Formula	Space group	Method	Result
Ba2IrPt3Sn4	P-4m2	r2SCAN	unsigned quadrupole coupling constant (QCC) of Ir 38.0 MHz; highest nuclear quadrupole resonance frequency of iridium 19.0 MHz
MoRh2Ir	Ama2	r2SCAN	unsigned quadrupole coupling constant (QCC) of Ir 108 MHz; highest nuclear quadrupole resonance frequency of iridium 55.0 MHz
RbAuH2F8	C2/m	r²SCAN+rVV10	unsigned quadrupole coupling constant (QCC) of Au 36.0 MHz; highest nuclear quadrupole resonance frequency of gold 19.0 MHz
Y3MgIr2PdZn2	Amm2	r2SCAN	unsigned quadrupole coupling constant (QCC) of Ir 397 MHz; highest nuclear quadrupole resonance frequency of iridium 204 MHz
VNi6Ir2	C2/m	r2SCAN	unsigned quadrupole coupling constant (QCC) of Ir 186 MHz; highest nuclear quadrupole resonance frequency of iridium 94.5 MHz
Ti2Pd6Au	C2/m	r2SCAN	unsigned quadrupole coupling constant (QCC) of Au 294 MHz; highest nuclear quadrupole resonance frequency of gold 150 MHz
ZrIr4Zn2Ge	P4/mmm	r2SCAN	unsigned quadrupole coupling constant (QCC) of Ir 208 MHz; highest nuclear quadrupole resonance frequency of iridium 107 MHz
Y4MgAu	F-43m	r2SCAN	unsigned quadrupole coupling constant (QCC) of Au 625 MHz; highest nuclear quadrupole resonance frequency of gold 312 MHz
VIrGe	P-6m2	r2SCAN	unsigned quadrupole coupling constant (QCC) of Ir 179 MHz; highest nuclear quadrupole resonance frequency of iridium 89.7 MHz
CaYCuAu	Amm2	r2SCAN	unsigned quadrupole coupling constant (QCC) of Au 220 MHz; highest nuclear quadrupole resonance frequency of gold 110 MHz
La8Cu2Au	C2/m	r2SCAN	unsigned quadrupole coupling constant (QCC) of Au 93.8 MHz; highest nuclear quadrupole resonance frequency of gold 49.1 MHz
Li2TiOsO6	R3	r2SCAN	unsigned quadrupole coupling constant (QCC) of Os 197 MHz; highest nuclear quadrupole resonance frequency of osmium 99.9 MHz